| compound | system | theory | remark | result |
|---|---|---|---|---|
| (OH + H)/AlN(101̄0) (one Al-OH bond per top Al, one N-H bond per top N) | N atom (bonded to 2 C and Hf; one of 4 alike) of intact adsorbed Hf(NMe2)4, at a coverage of 1.08/nm² | r2SCAN on r2SCAN+rVV10 geometries | the surface is metastable, as it has a lower form; at best metastable, as a reacted form is lower | ground-state Bader charge of N -1.31 e; final-state Bader charge of N, including the core-hole charge -1.21 e; core-hole-induced increase in the adsorbate's Bader electron count (overestimates CT) 0.09; spread of initial-state N 1s binding-energy shifts over like sites (maximum minus minimum) 0.60 eV |
| OH-terminated α-cristobalite SiO₂(101) with 4.9 single Si-OH groups per nm² | band of the C-O stretch of CO bonded to Ru (the lower in wavenumber of 2 such; one mode per cell) at the reacting site before the step O-Ru(C5H5)(CO)2* + H2O → O-Ru(OH)(CO)2* + CpH (earlier: RuCpEt(CO)2 binds at O-H and loses Et as C2H6), 1.6 nm² supercell | rev-vdW-DF2 | such values missed their lab check in r2SCAN+rVV10 | harmonic frequency 1978 cm-1 |